First-principles data

According to r²SCAN, SrRh₄Sn₆ (I4̄2m) has a plasma frequency of 2.87 eV, a rms Fermi velocity of 4.94 ×10⁵ m/s, a resistivity times mean free path of 33.1 ×10⁻¹⁶ Ω m², a lowest plasma frequency of 1.92 eV, a highest plasma frequency of 3.24 eV and a resistivity times mean free path along best axis of 27.1 ×10⁻¹⁶ Ω m².
At the r²SCAN level, Sr₃Zn₄Ge₄ (Immm) shows a plasma frequency of 2.11 eV, a rms Fermi velocity of 4.26 ×10⁵ m/s, a resistivity times mean free path of 54.6 ×10⁻¹⁶ Ω m², a lowest plasma frequency of 1.16 eV, a highest plasma frequency of 2.96 eV and a resistivity times mean free path along best axis of 30.5 ×10⁻¹⁶ Ω m².
According to r²SCAN, SrY₃(BO₃)₄ (R32) has a plasma frequency of 0.84 eV, a rms Fermi velocity of 0.84 ×10⁵ m/s, a resistivity times mean free path of 60.0 ×10⁻¹⁶ Ω m², a lowest plasma frequency of 0.63 eV, a highest plasma frequency of 0.93 eV and a resistivity times mean free path along best axis of 50.6 ×10⁻¹⁶ Ω m².
At the r2SCAN+rVV10 level, mitrofanovite Pt₃Te₄ (R3̄m) shows a plasma frequency of 4.47 eV, a rms Fermi velocity of 7.77 ×10⁵ m/s, a resistivity times mean free path of 19.8 ×10⁻¹⁶ Ω m², a lowest plasma frequency of 3.06 eV, a highest plasma frequency of 5.03 eV and a resistivity times mean free path along best axis of 15.8 ×10⁻¹⁶ Ω m².
According to r2SCAN+rVV10, Sn₆AsTe₃Se₂ (C2/m) has a plasma frequency of 3.81 eV, a rms Fermi velocity of 7.44 ×10⁵ m/s, a resistivity times mean free path of 26.8 ×10⁻¹⁶ Ω m², a lowest plasma frequency of 3.61 eV, a highest plasma frequency of 4.05 eV and a resistivity times mean free path along best axis of 23.8 ×10⁻¹⁶ Ω m².
At the r²SCAN level, WPd₇ (I4/mmm) shows a plasma frequency of 3.84 eV, a rms Fermi velocity of 3.36 ×10⁵ m/s, a resistivity times mean free path of 13.1 ×10⁻¹⁶ Ω m², a lowest plasma frequency of 3.80 eV, a highest plasma frequency of 3.86 eV and a resistivity times mean free path along best axis of 13.0 ×10⁻¹⁶ Ω m².
At the r²SCAN level, La₂Ni₂Al (Cmmm) shows a plasma frequency of 3.85 eV, a rms Fermi velocity of 4.49 ×10⁵ m/s, a resistivity times mean free path of 15.6 ×10⁻¹⁶ Ω m², a lowest plasma frequency of 2.80 eV, a highest plasma frequency of 4.53 eV and a resistivity times mean free path along best axis of 11.8 ×10⁻¹⁶ Ω m².
According to r2SCAN+rVV10, CsTl₂HgBr₆ (Cm) has a plasma frequency of 2.32 eV, a rms Fermi velocity of 6.53 ×10⁵ m/s, a resistivity times mean free path of 59.8 ×10⁻¹⁶ Ω m², a lowest plasma frequency of 0.30 eV, a highest plasma frequency of 3.91 eV and a resistivity times mean free path along best axis of 21.0 ×10⁻¹⁶ Ω m².